crystal & symmetry & system & functional & result \\
\hline
SnAl$_3$Ba$_2$ & Pmm2 & - & PBEsol & volume 30.9 Å3/atom \\
Cs3RbLi2P2 & Pm & +3% uniaxial strain along [100], other dimensions held & r2SCAN & E$_{strain}$ 2.092 meV/atom; uniaxial stress σ (positive in tension) 0.618 GPa \\